Computed values

- NbN (space group P6̄m2, No. 187), dissolved Sb, rich limits from the elemental reference phases or the onset of spontaneous vacancy formation, neglecting secondary compound phases: RPBE on r2SCAN geometries (remark: not checked against measurements; this route is in doubt) Q_int (equilibrium, Nb-rich, from the most stable site) 11.14 eV, Q_int (equilibrium, N-rich, from the most stable site) 13.05 eV
- TaC (space group Fm3̄m, No. 225), dissolved Mg, rich limits from the elemental reference phases or the onset of spontaneous vacancy formation, neglecting secondary compound phases: r²SCAN (remark: not checked against measurements) Q_int (equilibrium, Ta-rich, from the most stable site) 11.13 eV, Q_int (equilibrium, C-rich, from the most stable site) 11.76 eV
- WN (space group Pm3̄m, No. 221), dissolved Sn, rich limits from the elemental reference phases or the onset of spontaneous vacancy formation, neglecting secondary compound phases: r²SCAN (remark: not checked against measurements; this route is in doubt) Q_int (equilibrium, W-rich, from the most stable site) 6.16 eV, Q_int (equilibrium, N-rich, from the most stable site) 7.11 eV